First-principles data

Within DFT (r2SCAN), InIrTaLi [F-43m] is found to have an E_f of -0.50 eV atom⁻¹.